Simulation summary

PET-OMAD-S (machine-learned potential) predicts that Mg3IrCu [#63] has a volume of 16.1 Å³ per atom.
DFT-r2SCAN predicts that InGa3AsSb3 [Amm2] has a volume of 28.8 Å³ per atom.
HSEsol gives WMn2Si [#65] a volume of 11.6 Å³ per atom.
DFT-HSE06 predicts that InGaP2 [P4/mmm] has a volume of 18.8 Å³ per atom.
r2SCAN+D3(BJ) gives ordered InP0.5Sb0.5 [#122] a volume of 29.6 Å³ per atom.
DFT-PBEsol predicts that Sr2IrN2 [I4/mmm] has a volume of 18.5 Å³ per atom.
SevenNet-0 (machine-learned potential) gives K2IrBr6 [C2/m] a volume of 33.5 Å³ per atom.
MACE-MPA-0 (machine-learned potential) gives Co8Sn [I4/mmm] a volume of 11.9 Å³ per atom.
DFT-r2SCAN predicts that ZnCd3STe3 [R3m] has a volume of 30.9 Å³ per atom.
DFT-HSE06 gives Cd3Mg3Se5Te [#8] a volume of 28.7 Å³ per atom.
DFT-PBEsol predicts that Ba2Ca3Ag2 [C2/m] has a volume of 36.2 Å³ per atom.
SOGGA predicts that TiNi5 [#65] has a volume of 10.9 Å³ per atom.
GAM predicts that KBiSeTe [#160] has a volume of 36.5 Å³ per atom.
HSE12 predicts that Al2SiS [I-42d] has a volume of 21.5 Å³ per atom.
DFT-PBEsol gives aluminum vanadate [#63] a volume of 10.8 Å³ per atom.
DFT-r2SCAN predicts that ordered InP0.8As0.2 [#166] has a volume of 21.2 Å³ per atom.